DFT results

Q: What does r2SCAN meta-GGA give for AgTi3S6 (P-31c)?
A: The ρλ product along the least favorable axis is 126 ×10⁻¹⁶ Ω m².

Q: What does r²SCAN+rVV10 give for Ca3La5Se8 (R-3m, rhombohedral)?
A: The ρλ product along the least favorable axis is 28.9 ×10⁻¹⁶ Ω m².